r2SCAN molecular dynamics gives the recoil ejection of H from the surface of aminated monoclinic HfO2 (001) carrying 3.8 μ-NH2 per nm² plus 3.8 μ-OH per nm² (1.06 nm² slab at 0 K, H launched at 6.002 eV along the outward normal from 1.39 Å below the top atom, 1 bond to substrate O, single run) a kinetic energy of the hydrogen atom's motion normal to the surface at 1.63 fs into the trajectory of 4.90 eV, a kinetic energy of the hydrogen atom's motion normal to the surface at 3.59 fs into the trajectory of 2.55 eV, a kinetic energy of the hydrogen atom's motion normal to the surface at 6.4 fs into the trajectory of 0.75 eV, a kinetic energy of the hydrogen atom's motion normal to the surface at 13.51 fs into the trajectory of 0.14 eV, a kinetic energy of the hydrogen atom's motion normal to the surface at 23.12 fs into the trajectory of 0.15 eV and a kinetic energy of the hydrogen atom's motion normal to the surface at 32.08 fs into the trajectory of 0.18 eV. rev-vdW-DF2 gives the band of the C-H stretch of CH bonded to two C and Ir (the lower in wavenumber of 2 such; one mode per cell) at the reacting site after the step RuCp2 → Ru(C5H5)* + C5H5* on Ir(111) with 0.25 ML of O in fcc hollows, (2×2) (cell covering 1.0 square nanometres) (remark: not checked against measurements; the product may have lower forms) an I_IR per cell (E ⊥ surface) of 0.3 km/mol. B2GP-PLYP-D3(BJ)//ωB97X-D3(BJ) gives the gas-phase dissociative electron attachment e⁻ + Pt(MeCp)Me2(NH2) → Pt(MeCp)Me(NH2)⁻ + CH3 (remark: not checked against measurements) a thermochemical threshold at 0 K of 0.51 eV. DD-RSH-CAM gives Na on the Al site in Al4Sb3As [P-43m] (alloy with an ordered atomic arrangement) (remark: spin-orbit coupling matters here, and is left out) a double acceptor level (−/2−) above E_v of 0.70 eV and a double acceptor level (−/2−) below E_c of 0.77 eV. LDA gives 8-formula-unit perovskite SrZrO3 cell containing 2 K substituted for Sr and 1 vacant O site (0 K clamped monodomain response, lowest-energy atomic arrangement found, zero-stress geometry in Pm, axes a_pc ≤ b_pc ≤ c_pc) (remark: the same calculation in r2SCAN+rVV10 missed its lab check; the cell is polar, so this may be a frozen ferroelectric's response) an isotropic average of the static dielectric tensor of 31.1, a static dielectric constant ε_0 in the a direction of 32.3, a b-axis static k value of 30.8 and a c-axis static dielectric constant of 30.2. r²SCAN gives F in an interstitial position complexed with Sn on the Ge site in zincblende SiGe [F-43m] (an ordered alloy, charge +1, C1 but nearly Cs symmetry, atom: the defect's F, with 1 Si and 1 Sn as neighbours) (remark: the defect has a further local mode, which wasn't calculated) a highest single-atom vibrational wavenumber with all other atoms frozen of 594 cm^-1, a middle principal Einstein frequency of the atom with the rest of the lattice held fixed of 195 cm^-1 and an Einstein wavenumber along the softest principal axis (all other atoms fixed) of 117 cm^-1. PBE0-D3(BJ)/SMD//B3LYP-D4 predicts that Si-H bond oxidation of Si(OH)3-H by H2O2/HCl in water (explicit solvation +3 H2O, 1 M etchant, components pre-bound, alternative to the lowest path located, stepwise oxidation) (remark: this method missed its lab check) has a Gibbs free energy barrier at 25 °C (largest rise from the reactants or any preceding minimum) of 95.0 kJ/mol. r²SCAN gives polar orthorhombic (Pca21) Hf0.5Zr0.5O2 with La on 6.25% of the cation sites and Ta on 6.25% of the cation sites (epitaxially strained to the (001) plane of the polar phase at 0% biaxial strain, in its own lowest-energy orientation, single Hf14Zr14La2Ta2O64 SQS) (remark: not checked against measurements) a calculated electronic band gap (counting any defect levels) of 4.14 eV. HSE06 on r2SCAN+rVV10 geometries predicts that layer-doped Pca21 ZrO2 (Al cation fraction 12.5%, adjacent cation planes parallel to the ab plane filled in succession, charge compensated by vacancies on 3.12% of the O sublattice) (fully relaxed Zr28Al4O62 supercell) (remark: not checked against measurements; the polar phase is strongly distorted) has a calculated electronic band gap (counting any defect levels) of 5.30 eV. HISS + transition-state theory with r2SCAN prefactors gives amorphous indium tin zinc oxide (In:Sn:Zn = 4:1:1 in atomic ratio) with interstitial hydrogen (structure 2, 150 atoms per cell) (remark: a learned potential made the glass; the activation energy is too high, to judge by measurements on In-Ga-Zn oxides) an activation energy of the defect diffusion coefficient, charge +1, 100–400 °C of 1.10 eV and a base-10 logarithm of the diffusivity prefactor D_0 in cm²/s in the +1 charge state, 100–400 °C of -1.9. r2SCAN+rVV10 gives the reaction H2 → H* + H* (dissociative adsorption) on bare GaAs(110) facet (cell cross-section 1.35 nm² parallel to the surface) a ZPE contribution to the surface reaction barrier E_a, referenced to the adsorbed reactant of -0.02 eV, a ZPE correction to the transition state energy, referenced to the separated reactants of 0.04 eV, a zero-point correction to E_ads before reaction of 0.06 eV and a ZPE(product) − ZPE(separated reactants) of 0.10 eV. rev-vdW-DF2 predicts that H2O on ruthenium(0001) with a chd precoverage of 1.9 per nm² (1.59 nm² cell, chd: 1,3-cyclohexadiene) has a net adsorbate charge (Bader partitioning of the electron density) of -0.03 e, a change in surface work function after adsorption of -0.05 eV and a highest adsorbate normal-mode frequency (harmonic approximation) of 3459 cm^-1. ωB97M-V//ωB97X-D3(BJ) gives the abstraction reaction ScBr3 + SiCl3 → ScBr2 + SiBrCl3 in the gas phase (remark: this method missed its lab check on transition metals' reaction enthalpies) an enthalpy change from reactants to products at 298 K of 20.0 kJ/mol, a molar Gibbs energy change on reaction at 100 °C and a pressure of 1 bar of 25.4 kJ/mol, a molar Gibbs energy change on reaction at 200 °C and a pressure of 1 bar of 26.7 kJ/mol, a molar Gibbs energy change on reaction at 300 °C and a pressure of 1 bar of 27.9 kJ/mol and a molar Gibbs energy change on reaction at 400 °C and a pressure of 1 bar of 28.9 kJ/mol. r²SCAN predicts that InSb [F-43m] (fully relaxed (111)[11-2] shear deformation) has a change in volume when sheared to 1.4% strain of 0.0 %, a change in volume when sheared to 3.5% strain of 0.0 %, a change in volume when sheared to 7% strain of -0.1 %, a change in volume when sheared to 10.5% strain of -0.3 %, a change in volume when sheared to 14% strain of -0.5 % and a change in volume when sheared to 17.5% strain of -0.8 %. r²SCAN gives Mn on the Ru site in RuSi [Pm-3m] (Δμ_i ≤ 0 and vacancy E_f ≥ 0 as the only bounds on the rich limits, no limits from other compounds) (remark: not checked against measurements) a Mn impurity formation energy in the Ru-rich limit, referenced to bulk Mn of -0.30 eV and a Mn impurity formation energy in the Si-rich limit, referenced to bulk Mn of -0.57 eV. HSE06 on r2SCAN geometries predicts that an O atom (bonded to 3 In and 1 Zn; 3.23 Å from the defect) at an O vacancy (charge 0; the missing O was bonded to 1 In and 3 Zn; nearest metals In at 1.9 Å, Zn at 2.0 Å, Zn at 2.3 Å, Zn at 2.4 Å and In at 2.9 Å) in amorphous In-Zn-O with In:Zn = 1:1 (remark: such values missed their lab check; a learned potential made the glass; it may ionize in a larger cell) has a ¹⁷O quadrupole coupling constant (C_Q) of 4.13 MHz. optB88-vdW//rev-vdW-DF2 predicts that SiH3CH3 on CH2CHCH2-covered, Si-terminated NiSi2(111) (CH2CHCH2 coverage 5.2 nm⁻²) (1.15 nm² of surface per periodic cell) (remark: the same calculation in rev-vdW-DF2 missed its lab check on clean surfaces; the surface itself rearranges; the layer has a lower arrangement that the search missed; the search may have missed a lower arrangement of the layer) has an adsorption energy (negative values indicate binding) of -0.42 eV and a coverage-induced change in adsorption energy from the clean surface (positive if weaker) of -0.07 eV. G0W0@ωB97X-D3(BJ)//ωB97X-D3(BJ) predicts that gaseous SiMe3(SMe) (name: (methanethiolato)trimethylsilane) (remark: not checked against measurements) has a binding energy of occupied level 11, counted from the highest, with levels of like energy grouped of 20.2 eV, a binding energy of occupied level 12, counted from the highest, with levels of like energy grouped of 22.2 eV, a binding energy of occupied level 13, counted from the highest, with levels of like energy grouped of 23.0 eV and a binding energy of occupied level 14, counted from the highest, with levels of like energy grouped of 24.0 eV. GGA-PBEsol gives a single Mn adatom on Pt(111) (remark: the same calculation in r2SCAN+rVV10 missed its lab check on metal adatoms) an E_ads (vs. isolated atom, negative = bound) of -4.365 eV. TASK gives an N vacancy near the interface of SiO2 on Si3N4 (model 2) (layer: amorphous SiO2, distance from interface 2: 0.4 Å, bonded atoms: 3 Si) (remark: one site in one model; shallow levels aren't counted; includes a wider rearrangement of the stack; the defect moves or rebonds away from this site) an energetically favored charge state with the Fermi level at the top of the valence band of amorphous Si3N4 of 1 e and a charge state of lowest formation energy at the conduction band minimum of amorphous Si3N4 of -1 e. DD-r2SCAN gives C on the Si site complexed with C on the Si site in quartz (SiO2) [P3221] (most stable geometry for each charge state) (remark: depends on the cell's size; the pair may not be bound; not checked against measurements) a lowest eigenvalue of the elastic dipole tensor in charge state 0 (positive for lattice expansion) of -17.7 eV, a median of the three elastic dipole tensor eigenvalues for the defect with charge 0 (positive when the crystal tends to expand) of -15.3 eV and a maximum eigenvalue of the elastic dipole tensor P_ij for q = 0 (positive = expansive) of -9.7 eV. r2SCAN+rVV10 gives a C atom (in C3H9Si; bonded to 3 H and Si; one of 3 alike) of reacted SiHMe3 (split into C3H9Si (on O) and H (on La)) on La2O3(0001) (hexagonal phase, clean surface) (adsorbed at a surface density of 0.83 × 10¹⁴ per cm²) (remark: other products may be lower) a d_min(C–H) of 1.09 angstrom, a maximum C–H bond length of 1.10 angstrom, a carbon–silicon bond length of 1.87 angstrom and a height along the surface normal, measured from the adsorbate-free slab's topmost heavy atom of 2.8 angstrom. rev-vdW-DF2 gives SiH3 adsorbed on Si-terminated IrSi(011) (axes b < a < c) carrying 15.3 preadsorbed Si per nm² (1.57 nm² of surface per periodic cell) (remark: this method missed its lab check on clean surfaces; an adsorbed state may be short-lived; the layer is metastable) a coverage-induced change in adsorption energy from the clean surface (positive if weaker) of 0.50 eV. PBEsol on r2SCAN geometries gives Mn on Ga's site at the extrinsic stacking fault on (0001) in GaN [P63mc] (q = -1) (remark: not checked against measurements) a dopant segregation energy at the site closest to the fault plane, taken from the side of the polar fault with the lower dopant energy, negative values meaning segregation is favored of 0.126 eV and a dopant segregation energy at the most favorable site near the fault, taken from the side of the polar fault with the lower dopant energy, negative values meaning segregation is favored of -0.014 eV. r2SCAN + harmonic transition-state theory predicts that O(i) diffusion in TaB2 [P6/mmm] (direction of maximum diffusivity, lying in (001), in 1 bar H2O + 1 bar H2, extrapolated from the dilute limit ignoring compound formation) (remark: not checked against measurements; the real crystal is probably full of vacancies, unlike this ideal one; a lower path may have been missed) has a log10 permeability in atoms/(m·s) at 100 °C of -44.0, a log10 permeability in atoms/(m·s) at 400 °C of -15.5 and a log10 permeability in atoms/(m·s) at 800 °C of -2.2. ωB97M-V//ωB97X-D3(BJ) predicts that the gas-phase insertion Pt(CH3)2(cod) + SiHCl → Pt(SiHClCH3)(CH3)(cod) (cod: 1,5-cyclooctadiene) (remark: this method missed its lab check on transition metals' reaction enthalpies) has an enthalpy change from reactants to products at 298 K of -302.7 kJ/mol, a molar Gibbs energy change on reaction at 100 °C and a pressure of 1 bar of -238.6 kJ/mol, a molar Gibbs energy change on reaction at 200 °C and a pressure of 1 bar of -220.7 kJ/mol, a molar Gibbs energy change on reaction at 300 °C and a pressure of 1 bar of -202.8 kJ/mol and a molar Gibbs energy change on reaction at 400 °C and a pressure of 1 bar of -185.1 kJ/mol. r2SCAN+rVV10 predicts that Hf0.5Zr0.5O2 in the antipolar Pbca phase with Si substituting on 3.12% of cation sites and uncompensated V_O on 3.12% of O sites (σ = 0, single SQS configuration, Zr16Hf15SiO62) (remark: not checked against measurements; an electronic state is unsure) has an energy relative to the polar orthorhombic Pca2_1 phase of -3.5 meV per formula unit. HSE06 on r2SCAN geometries predicts that AlAs (F-43m) with a substitutional magnesium concentration of 1.4×10²¹ cm⁻³ (6.25% of the aluminum sublattice) (regularly spaced neutral dopants, constrained to the pristine r2SCAN cell, no SO coupling) (remark: not checked against measurements) has a M_rms·V_cell for dopant scattering of holes (q = 0.78 Å⁻¹, states 0.18 eV from E_v) of 71 eV Å³. r²SCAN predicts that a Zn atom (bonded to 4 O; 3.91 Å from the defect) at interstitial H (charge -1; as a hydroxyl; nearest metals Zn at 2.4 Å, Ga at 2.6 Å, Zn at 2.6 Å, Ga at 2.6 Å and Zn at 3.0 Å) in amorphous Ga-Zn oxide (Ga:Zn = 1:2) (remark: such values missed their lab check; a learned potential made the glass; metals trap two of the electrons, and in HSE06 such forms are almost never as stable as charge +1) has an electric quadrupole interaction constant C_Q(⁶⁷Zn) of 39.8 MHz and an EFG asymmetry parameter η of 0.15. HSE predicts that B on the O site in zircon-type ZrSiO4 (remark: a charge may not be stable; the host's gap may be too narrow) has a triple donor level (3+/2+) above E_v of 3.71 eV, a triple donor level (3+/2+) below E_c of 2.75 eV, a double donor level (2+/+) above E_v of 3.79 eV and a double donor level (2+/+) below E_c of 2.66 eV. PBEsol on r2SCAN geometries gives Li migration by the vacancy mechanism in TiSi [Pnma] (on Si's site, paired with a vacancy of Si, axes b < c < a) (remark: the same calculation in r2SCAN missed its lab check) an E_a for diffusion at constant c_v of 2.42 eV. harmonic transition-state theory on rev-vdW-DF2 predicts that the reaction Ru(tmm)(CO)3* → Ru(tmm)(CO)2* + CO* on Al-terminated RuAl(100) precovered with 16.1 H per nm² (1.61 nm² cell, tmm: trimethylenemethane) (remark: this method missed its lab check on clean surfaces' barriers; may be too fast, as any rise to the separated fragments isn't counted) has a log10(k_f/s⁻¹) at 200 °C of 9.9, a log10(k_f/s⁻¹) at 300 °C of 10.3, a log10(k_f/s⁻¹) at 400 °C of 10.6 and a decadic logarithm of the reactive sticking coefficient at 300 °C in the absence of blocking by the layer of 0.0.